amorphous SiO2 with 4.1 OH per 100 Å² of surface, reaction O-H* + Ru(tmm)(CO)3 → O-Ru(CO)3(tmm·H)* (Ru(tmm)(CO)3 = tricarbonyl(trimethylenemethane)ruthenium) at a full inhibitor layer of (dimethylamino)trimethylsilane (bound by SiMe3(NMe2) + H* → SiC3H9* + C2H7N; 2.8 per nm²), 1.45 nm² supercell | r2SCAN+rVV10 (remark: an unconfirmed saddle; one patch of a glass that a learned potential made; the slab has a lower form) | reacting H–C bond distance at the saddle point: 1.22 angstrom | reacting Ru–O bond distance at the saddle point: 3.03 angstrom | reacting O–H bond distance at the saddle point: 1.54 angstrom | reacting Ru–C bond distance at the saddle point: 2.53 angstrom